Computed values

Task: estimate the GGA-PBEsol result for HfO2 with the monoclinic P21/c structure and dual cation substitution by Sc (3.12%) and V (3.12%) (fully relaxed, single Hf30ScVO64 SQS) (remark: not checked against measurements).
Answer: average high-frequency dielectric constant ε∞ 5.14